Calculated properties

crystal & case & functional & remark & result \\
\hline
W at the fcc Rh Σ5 (310)[001] symmetric tilt GB & site of lowest segregation energy, one solute atom per 0.91 nm² & DFT-r2SCAN & - & solute-to-nearest-Rh distance for the W solute 2.60 angstrom; Bader charge on the W solute atom 1.21 e; Voronoi polyhedral volume of the W solute atom 13.5 Å^3 \\
W at the coincidence heterointerface of Rh(111) on Si-terminated 3C-SiC(111) & most stable site, solute coverage 1 atom per 0.75 nm², 4:3 coincidence cell, 30° rotation, SiC strained 0.7% and 0.7% & DFT-r2SCAN & an idealized interface, with no sites tried inside the SiC & solute-to-nearest-Rh distance for the W solute 2.63 angstrom; Bader charge on the W solute atom 1.18 e; magnetic moment of the W solute (Hirshfeld) 0.00 Bohr magnetons; Voronoi polyhedral volume of the W solute atom 13.5 Å^3 \\